Simulation summary

Crystal; Case; Method; Remark; ΔE‡ [eV]; Reverse barrier [eV]
otherwise clean Si(001)-2×1, with its top layer of Ge; "reaction PH* → P* + H* (decomposition of an adsorbed fragment; the group's H moves to a surface Ge atom that is two bonds from its site) bridging the two atoms of one dimer (Ge and Ge), 2.36 nm² cell"; HSE06-D3(BJ)//r2SCAN+rVV10; r2SCAN+rVV10 missed its lab check on barriers; 1.59; 1.12